Formula; Space group; System; Method; Remark; Result
PdTiZr2Si4; Pm; uniaxial [001] strain of +4.5%, laterally clamped; optB86b-vdW; -; density of states within about 0.2 eV of the Fermi level 0.431 states/eV per atom
WSe3 (tungsten triselenide); P6/mmm; -; PET-OMAD-S (machine-learned potential); -; volume 31.5 Å³ per atom
Ni2InSb; P-6m2; -; SevenNet-0 (machine-learned potential); -; formation energy -0.22 eV per atom
CuGaInO4; R3m; -; revPBE; doubtful: it includes the strain energy of another functional's geometry; formation energy -1.15 eV per atom